Compound  System  Theory  Remark  Result
La-doped polar orthorhombic ZrO2 (Pca2₁) with La on 6.25% of cation sites and charge-compensating vacancies on 1.56% of O sites  film orientation (001), -2% biaxial strain, single quasi-random Zr30La2O63 supercell, lowest unconstrained path located for switching 32 formula units  HSE06 on r2SCAN+rVV10 geometries  not checked against measurements  switching barrier 36.9 meV per formula unit
polar orthorhombic (Pca21) Hf0.5Zr0.5O2 with Mg on 3.12% of the cation sites and compensating vacancies on 1.56% of the O sites  (001) film at +3% biaxial strain, one quasi-random Zr16Hf15MgO63 cell, uniform polarization reversal with the polar and spacer layers swapping roles  r2SCAN+rVV10  not checked against measurements; the path passes a structure below both polar states  switching barrier 7.5 meV per formula unit
wurtzite AlN with Li on 12.5% of the cation sites and P on 12.5% of the cation sites  stress-free, one quasi-random Al36Li6P6N48 cell, uniform polarization reversal through the layered hexagonal structure  LDA  not checked against measurements  switching barrier 112.5 meV per formula unit; energy of the reversed state relative to the start, with the dopants left in place -52.5 meV per formula unit; spontaneous polarization (half the charge switched along c) 131.6 μC/cm²
Ga-doped wurtzite ZnO with Ga on 8.33% of cation sites and charge-compensating vacancies on 4.17% of cation sites  stress-free, single Zn42Ga4O48 special quasirandom structure, collective polarization reversal through the hexagonal-BN-like intermediate  LDA  not checked against measurements  switching barrier 93.5 meV per formula unit; energy of the reversed state relative to the start, with the dopants left in place 1.2 meV per formula unit
ZrO2 in the polar orthorhombic Pca2_1 structure with Ca replacing 3.12% of the cations and O vacancies on 1.56% (compensating) and 3.12% (uncompensated) of the O sites  cell relaxed to zero stress, single Zr31CaO61 SQS, all units switched together through Pbcm, oxygen penetrating the cation planes  r²SCAN  not checked against measurements  switching barrier 139.4 meV per formula unit; energy of the reversed state relative to the start, with the dopants left in place 12.4 meV per formula unit; spontaneous polarization (half the charge switched along c) 66.7 μC/cm²
polar orthorhombic (Pca21) ZrO2 with uncompensated vacancies on 3.12% of the O sites  (001) film at -2% biaxial strain, Zr32O62 cell, lowest unconstrained path found for polarization reversal in 32 formula units  GGA-PBEsol  not checked against measurements; the path passes a structure below both polar states; a path that begins at a vacancy wasn't tried  switching barrier 27.4 meV per formula unit
wz-ZnO alloyed with S at an anion fraction of 2.08%  homogeneous ferroelectric switching via the layered hexagonal (h-BN-like) state, Zn48O47S supercell, zero external stress  LDA  not checked against measurements  switching barrier 131.6 meV per formula unit; energy of the reversed state relative to the start, with the dopants left in place 0.0 meV per formula unit; spontaneous polarization (half the charge switched along c) 87.7 μC/cm²
Mg and Si co-doped wurtzite AlN (16.7% and 16.7% of cation sites, respectively)  0% biaxially strained (0001) film, disorder represented by a single Al32Mg8Si8N48 SQS, concerted polarization flip through the flat-layered hexagonal structure  r2SCAN+rVV10  not checked against measurements  switching barrier 433.4 meV per formula unit; energy of the reversed state relative to the start, with the dopants left in place 1.0 meV per formula unit; spontaneous polarization (half the charge switched along c) 134.4 μC/cm²
Be-doped polar orthorhombic HfO2 (Pca2₁) with Be on 3.12% of cation sites and charge-compensating vacancies on 1.56% of O sites  Hf31BeO63 SQS (one configuration), (111) film strained biaxially by +2%, collective polarization reversal, o-t-o path  GGA-PBEsol  not checked against measurements; the tetragonal structure is distorted  switching barrier 48.4 meV per formula unit; energy of the reversed state relative to the start, with the dopants left in place 13.6 meV per formula unit; spontaneous polarization (half the charge switched along c) 44.4 μC/cm²
polar orthorhombic (Pca21) Hf0.5Zr0.5O2 with Al on 6.25% of the cation sites, Gd on 6.25% of the cation sites and compensating vacancies on 3.12% of the O sites  stress-free, one quasi-random Hf14Zr14Al2Gd2O62 cell, lowest unconstrained path found for polarization reversal in 32 formula units  GGA-PBEsol  not checked against measurements  switching barrier 45.2 meV per formula unit
Zn and Zr co-doped wurtzite Al0.75Sc0.25N (8.33% and 8.33% of cation sites, respectively)  stress-free, single Al28Sc12Zr4Zn4N48 special quasirandom structure, collective polarization reversal through the hexagonal-BN-like intermediate  LDA  not checked against measurements  switching barrier 44.8 meV per formula unit; energy of the reversed state relative to the start, with the dopants left in place 4.7 meV per formula unit; spontaneous polarization (half the charge switched along c) 105.6 μC/cm²
wurtzite-type Al0.67Sc0.33N doped with silicon on 8.33% of the cation sites and carbon on 8.33% of the anion sites  no applied stress, one quasirandom Al28Sc16Si4C4N44 supercell, lowest-energy route found for polarity inversion of 48 f.u., path unconstrained  r²SCAN  not checked against measurements  switching barrier 62.0 meV per formula unit
Zn and Ti co-doped wurtzite GaN (16.7% and 16.7% of cation sites, respectively)  film orientation (0001), +2% biaxial strain, single quasi-random Ga32Zn8Ti8N48 supercell, lowest unconstrained path located for switching 48 formula units  r2SCAN+rVV10  not checked against measurements  switching barrier 88.9 meV per formula unit
Ga-doped polar orthorhombic Hf0.5Zr0.5O2 (Pca2₁) with Ga on 12.5% of cation sites and charge-compensating vacancies on 3.12% of O sites  (111) film, +2% biaxial strain, Hf14Zr14Ga4O62 SQS cell, homogeneous polarization switching via Pbcm with O crossing the cation planes  LDA  not checked against measurements; the polar phase is strongly distorted; includes an atom's hop to another site  switching barrier 134.4 meV per formula unit; energy of the reversed state relative to the start, with the dopants left in place 5.7 meV per formula unit; spontaneous polarization (half the charge switched along c) 81.1 μC/cm²
Hf0.5Zr0.5O2 in the polar orthorhombic Pca2_1 structure with S substituted on 1.56% of the anion sites  no applied stress, one quasirandom Hf16Zr16O63S supercell, lowest-energy route found for polarity inversion of 32 f.u., path unconstrained  r²SCAN  not checked against measurements  switching barrier 46.0 meV per formula unit
Mg-doped polar orthorhombic Hf0.5Zr0.5O2 (Pca2₁) with Mg on 6.25% of cation sites and charge-compensating vacancies on 3.12% of O sites  (111) film, 0% biaxial strain, Hf15Zr15Mg2O62 SQS cell, homogeneous polarization switching with polar and spacer layers interchanged  r2SCAN+rVV10  not checked against measurements  switching barrier 52.7 meV per formula unit; energy of the reversed state relative to the start, with the dopants left in place 39.6 meV per formula unit; spontaneous polarization (half the charge switched along c) 44.9 μC/cm²; spontaneous polarization (normal to the film) 26.2 μC/cm²
polar orthorhombic (Pca21) Hf0.5Zr0.5O2 with Al on 6.25% of the cation sites and W on 3.12% of the cation sites  σ = 0, Zr15Hf14Al2WO64 SQS (one configuration), homogeneous P reversal through P4_2/nmc  GGA-PBEsol  not checked against measurements; the tetragonal structure is distorted  switching barrier 34.1 meV per formula unit; energy of the reversed state relative to the start, with the dopants left in place 10.2 meV per formula unit; spontaneous polarization (half the charge switched along c) 48.8 μC/cm²
wurtzite ZnO doped with 25% Be on the cation sites  film orientation (0001), -2% biaxial strain, single quasi-random Zn36Be12O48 supercell, lowest unconstrained path located for switching 48 formula units  LDA  not checked against measurements  switching barrier 57.1 meV per formula unit
Li and Hf co-doped wurtzite AlN (8.33% and 16.7% of cation sites, respectively)  stress-free, single Al36Hf8Li4N48 special quasirandom structure, collective polarization reversal through the hexagonal-BN-like intermediate  LDA  not checked against measurements  switching barrier 71.6 meV per formula unit; energy of the reversed state relative to the start, with the dopants left in place 2.4 meV per formula unit; spontaneous polarization (half the charge switched along c) 119.2 μC/cm²
polar orthorhombic (Pca21) ZrO2 with Y on 6.25% of the cation sites and Mo on 3.12% of the cation sites  no applied stress, one quasirandom Zr29Y2MoO64 supercell, lowest-energy route found for polarity inversion of 32 f.u., path unconstrained  r2SCAN+rVV10  not checked against measurements  switching barrier 21.2 meV per formula unit
Sr-doped polar orthorhombic Hf0.75Zr0.25O2 (Pca2₁) with Sr on 3.12% of cation sites and charge-compensating vacancies on 1.56% of O sites  no applied stress, one quasirandom Hf23Zr8SrO63 supercell, lowest-energy route found for polarity inversion of 32 f.u., path unconstrained  HSE06 on r2SCAN+rVV10 geometries  not checked against measurements  switching barrier 62.5 meV per formula unit
polar orthorhombic (Pca21) ZrO2 with uncompensated vacancies on 1.56% of the O sites  (001) film at 0% biaxial strain, Zr32O63 cell, uniform polarization reversal with oxygen crossing the cation planes, through Pbcm  r²SCAN  not checked against measurements  switching barrier 136.5 meV per formula unit; energy of the reversed state relative to the start, with the dopants left in place 0.0 meV per formula unit; spontaneous polarization (half the charge switched along c) 67.1 μC/cm²
Be and Hf co-doped wurtzite GaN (25% and 25% of cation sites, respectively)  no applied stress, one quasirandom Ga24Be12Hf12N48 supercell, lowest-energy route found for polarity inversion of 48 f.u., path unconstrained  r2SCAN+rVV10  not checked against measurements  switching barrier 64.4 meV per formula unit
polar orthorhombic (Pca21) ZrO2 with Ga on 3.12% of the cation sites and V on 3.12% of the cation sites  stress-free, one quasi-random Zr30GaVO64 cell, lowest unconstrained path found for polarization reversal in 32 formula units  r²SCAN  not checked against measurements  switching barrier 8.7 meV per formula unit